First-principles data

RhSbAs (P2_1/c) by r2SCAN+rVV10 → principal EFG component Vzz at As -13.69 10²¹ V/m², As quadrupolar asymmetry parameter ηQ 0.74, ν_NQR(⁷⁵As) 55.96 MHz, CQ(⁷⁵As) 102.96 MHz
Pd2SrAs2 (P4/mmm) by r2SCAN+rVV10 → principal EFG component Vzz at As 16.83 10²¹ V/m², As quadrupolar asymmetry parameter ηQ 0.00, ν_NQR(⁷⁵As) 63.3 MHz, CQ(⁷⁵As) 126.6 MHz
SnRb2As2 (Ibam), element: As by DFT-PBE → principal EFG component Vzz at As -21.04 10²¹ V/m², As quadrupolar asymmetry parameter ηQ 0.61, CQ(⁷⁵As) 158.22 MHz, ν_NQR(⁷⁵As) 83.89 MHz
RhAsO (P212121), element: As by DFT-PBE → principal EFG component Vzz at As 25.79 10²¹ V/m², As quadrupolar asymmetry parameter ηQ 0.32, CQ(⁷⁵As) 193.9 MHz, ν_NQR(⁷⁵As) 98.6 MHz
RhAsS (Pmn2_1) by r2SCAN+rVV10 → principal EFG component Vzz at As 24.28 10²¹ V/m², As quadrupolar asymmetry parameter ηQ 0.10, ν_NQR(⁷⁵As) 91.46 MHz, CQ(⁷⁵As) 182.61 MHz
B4As2Cl4 (Fdd2) by r2SCAN+rVV10 → principal EFG component Vzz at As 11.98 10²¹ V/m², As quadrupolar asymmetry parameter ηQ 0.43, ν_NQR(⁷⁵As) 46.5 MHz, CQ(⁷⁵As) 90.1 MHz